fluorinated anatase TiO2(101), with 5.2 terminal F and 5.2 bridging F per nm², surface Ti atom (bonded to 2 F and 4 O, and to O of the adsorbate; 1.5 Å below the adsorbate-free surface's top heavy atom) beside intact adsorbed acetic acid, coverage 0.86 per nm²; HSE06 ΔSCF on r²SCAN+rVV10 geometries (remark: its lab check passed, but had no case like this; less sure for a transition metal in a compound); binding energy offset of the titanium 2p3/2 photoemission peak from the substrate's own peak 0.79 eV
clean C54-TiSi2(001), surface Ti atom (bonded to 8 Si, and to F of the adsorbate; level with the adsorbate-free surface's top heavy atom) beside intact adsorbed CF3, at a coverage of 0.64/nm²; r²SCAN ΔSCF on r²SCAN+rVV10 geometries (remark: its lab check passed, but had no case like this; the thin slab distorts; the surface is metastable, as it has a lower form); binding energy offset of the titanium 2p3/2 photoemission peak from the substrate's own peak 0.60 eV; initial-state contribution to the Ti 2p3/2 core-level shift relative to the substrate peak 0.96 eV; final-state (screening) contribution to the Ti 2p3/2 binding energy shift from the substrate line -0.36 eV